Calculated properties

Crystal  Space group  Case  Theory  Remark  Result
Sc2GaN3  #164  -1% equibiaxial strain in (0001)  DFT (PBEsol)  -  calculated E_g (direct) 1.859 eV
CuAu-ordered In0.5Ga0.5Sb  -  -  DFT (r2SCAN)  -  theoretical density 5.560 g/cc; ⟨d_NN⟩ 2.718 Å; cell parameter a 4.480 Å; lattice parameter c 6.370 Å; mean distance d_avg of the 4 nearest atoms from the Sb site 2.750 Å
BaSrIrO4  #107  -  MACE-MPA-0 (machine-learned potential)  -  B_0 113 GPa
HfZrN2  P4/mmm  +3% biaxial strain in the (001) plane  SevenNet-l3i5 (machine-learned potential)  without LO-TO splitting  top zone-centre optical mode 465 1/cm